We ran DFT-r2SCAN on the (131) surface of Sc₃Sn₇ in Cmmm and found that its surface formation energy is 0.68 J/m^2.
When the (105) surface of La₃Rh₄Ge₄ in Immm is calculated with DFT-r2SCAN, the surface formation energy is 1.20 J/m^2.
When the (11-20) surface of GdFe4B in P6/mmm is calculated with DFT-r2SCAN, the surface formation energy is 2.18 J/m^2.
We ran DFT-PBEsol on the (001) surface of YB₂C₂ in P4/mbm and found that its surface formation energy is 1.84 J/m^2.
When the (101̄2) surface of Zr₄GaN₂ in P6₃/mmc is calculated with DFT-r2SCAN, the surface formation energy is 1.94 J/m^2.
We ran DFT-r2SCAN on the (100) surface of Y₃CoRh in P2₁/m and found that its surface formation energy is 1.01 J/m^2.
When the (041) surface of TiV₂C in Cmcm is calculated with DFT-r2SCAN, the surface formation energy is 2.57 J/m^2.
We ran DFT-r2SCAN on the (100) surface of CuSi₂₆C₂₇ in F4̄3m and found that its surface formation energy is 3.60 J/m^2.
When the (001) surface of Y₅Ag₂Bi in I4/mcm is calculated with r2SCAN+rVV10, the surface formation energy is 1.06 J/m^2.
When the (001) surface of Ta₂S in Pbcm is calculated with DFT-r2SCAN, the surface formation energy is 0.70 J/m^2.
When the (100) surface of ordered Mg₀.₅Hg₀.₂₅Cd₀.₂₅Se in P4̄m2 is calculated with r2SCAN+rVV10, the surface formation energy is 0.51 J/m^2.
We ran r2SCAN+rVV10 on the (001) surface of In₂AlSb₃ in I4̄m2 and found that its surface formation energy is 0.73 J/m^2.
When the (011̄3) surface of bismuth telluride bromide in P3m1 is calculated with r2SCAN+rVV10 (remark: may be polar), the surface formation energy is 0.37 J/m^2.
When the (111) surface of CaAu in Cmcm is calculated with r2SCAN+rVV10, the surface formation energy is 0.82 J/m^2.
When the (110) surface of Be8Sn7CAs12P4 in P1 is calculated with DFT-r2SCAN (remark: may be polar), the surface formation energy is 0.78 J/m^2.
We ran DFT-r2SCAN on the (101) surface of V12Ga3Ge in Pmmm and found that its surface formation energy is 2.24 J/m^2.